Simulation summary

LDA predicts that the (100) surface of TaCoNi (I4mm) (7.8 Å film) (remark: doubtful: it includes the strain energy of another functional's geometry) has an E_surf of 3.15 J/m^2.
MACE-MPA-0 (machine-learned potential) predicts that the (110) surface of AuY2Mg (P4/mmm) (5.2 Å thick film) has an E_surf of 0.84 J/m^2.
LDA gives TiLi2F6 (P-31m) a formation energy per atom of -3.45 eV per atom.
MGGAC gives the (100) surface of ZrWSi (Pnma) (10.4 Å film) a density of states within about 0.2 eV of the Fermi energy of 0.606 states/eV per atom.
HSE12 gives the (100) surface of SnRhIrLaP (P4/nmm) (6.2 Å thick film) a WF of 4.01 eV.
r2SCAN+rVV10 gives a neutral Fe-on-Al antisite in FeAlF6 (P-31c) (48-atom cell) a theoretical largest spacing between adjacent energy levels near the Fermi level of 2.263 eV and a theoretical E_LUMO − E_HOMO of 2.263 eV.
HSE06 gives neutral Ge on the Ir site in IrGeSe (P-1) (36-atom supercell, referenced to the pure elements) (remark: doubtful: it includes the strain energy of another functional's geometry) an E_f of 3.34 eV.
PBEsol predicts that PtCs2F4BrCl (I4mm) has an electron band mass of 0.60 m0.
MS0 predicts that Pt6Ga8Si (R-3) has a density of states within about 0.4 eV of the Fermi energy of 0.196 states/eV per atom.
r2SCAN predicts that Ru2MoHf3 (P4/mmm) has an a-axis lattice constant of 3.239 Å, a cell length c of 9.882 Å, a theoretical density of 13.36 g cm⁻³, an avg. NN distance r_NN of 2.812 Å and a shortest nearest-neighbor distance of 2.794 Å.
r2SCAN predicts that a K-for-Ba substitution (next to 1 Cu and 3 Ga) in Ga2CuBa8 (C2/m) (12.5% K doping) has an a-axis lattice constant of 21.15 Å, a b of 5.655 Å, a cell length c of 8.161 Å and an average distance from the dopant site to its 4 nearest neighbors of 3.687 Å.
r2SCAN+D3(BJ) gives a Se-for-Ta substitution (site 2 of 2) in 6R-TaS2 (1/8 substitution) an a-axis lattice constant of 3.380 Å, a cell length c of 35.75 Å, an average distance from the dopant site to its 6 nearest neighbors of 2.547 Å and a lattice volume change on a per-atom basis of 2.558 %.
TASK gives the (100) surface of BiYSe (P4/nmm) (4.2 Å thick film) an IP of 4.75 eV.
HSE06 predicts that a neutral vacancy on the Cd sublattice (site 3 of 3) in Zn4Cd3Te7 (R3m) (simulation box of 42 atoms) has a theoretical E_LUMO − E_HOMO of 0.000 eV.
r2SCAN+D3(BJ) gives the (110) surface of TiGeO4 (C2/m) (10.5 Å thick film) an electron affinity of 4.72 eV.
PBEsol predicts that the (110) surface of ordered Cd0.75Hg0.25O (Pmn21) (9.6 Å thick film) has an electron affinity of 5.47 eV.
BEEF-vdW gives ordered HgSn0.5Ge0.5AsP (C2) a cell volume per atom of 27.0 Å³ per atom.
PBEsol+DMFT gives Ru4MnGe3 (I4/mmm) a long-time d-shell moment in the paramagnet (maximum over sites) of 3.383 μ_B and a maximum instantaneous local moment of a d shell of 3.587 μ_B.
r2SCAN predicts that neutral Ni on the Y site in Ni3IrY2 (R-3m) (24-atom supercell, referenced to the pure elements) has an E_f of 1.49 eV.
HSE12s predicts that W2P3 (C2/m) has a density of states within about 0.2 eV of the Fermi energy of 0.250 states/eV per atom.
MACE-MPA-0 (machine-learned potential) predicts that a Pb-for-Sn substitution (4-fold site) in Sn3GaRh4La2 (C222) (1/9 substitution) has an energy of substitution of 0.95 eV.
PET-MAD-S 1.6 (machine-learned potential) gives the (11-20) surface of HfZrPd4In2 (P-6m2) (6.7 Å film) an E_surf of 1.57 J/m^2.
MS-B86bl gives the (100) surface of Ga2AuPt2 (P4/mbm) (11.1 Å thick film) (remark: doubtful: it includes the strain energy of another functional's geometry) an E_surf of 1.33 J/m^2.
PBEsol+U gives CoSrAsO6 (P312) an electron band mass of 2.77 m0.
r2SCAN predicts that ZnRhRuV (F-43m) has a cell volume per atom of 13.2 Å³ per atom.
r2SCAN gives a neutral vacancy on the Ta sublattice (site 2 of 2) in Nb3Ta2HfC6 (P3m1) (simulation box of 48 atoms) a mean radial displacement of the defect's first coordination shell (positive outward) of 0.060 Å and a maximum atomic displacement in the host lattice of 0.085 Å.
PBEsol gives V3SiGe5 (C2) a density of states within about 0.4 eV of the Fermi energy of 0.516 states/eV per atom and an enthalpy of mixing ΔH_mix from the P6222 end members VSi2 and VGe2 of 14.50 meV per atom.
LDA gives a neutral vacancy on the Ga sublattice in ordered Ga0.25Al0.75As0.25Sb0.75 (Amm2) (simulation box of 32 atoms) a theoretical largest spacing between adjacent energy levels near the Fermi level of 0.227 eV and a theoretical E_LUMO − E_HOMO of 0.000 eV.
PBEsol gives the (10-10) surface of Hf2VC3 (P-3m1) (8.2 Å film) a WF of 3.35 eV.
MACE-MPA-0 (machine-learned potential) predicts that MnHf3Sc3TeSe (P-6) has a speed of sound (shear waves, polycrystal) of 2.100 km/s and a θ_D^el of 254.6 K.
HSE06 gives a neutral H interstitial defect in ordered Mg0.5Cd0.25Zn0.25O (Cm) (simulation box of 32 atoms) a theoretical largest spacing between adjacent energy levels near the Fermi level of 2.287 eV and a theoretical E_LUMO − E_HOMO of 0.000 eV.
HSE06 gives the (100) surface of Cd3BeS4 (I-42m) (8.4 Å thick film) an avg. NN distance r_NN of 2.236 Å, an extent of the slab's atomic coordinates along the surface normal of 8.677 Å and a shortest nearest-neighbor distance of 2.029 Å.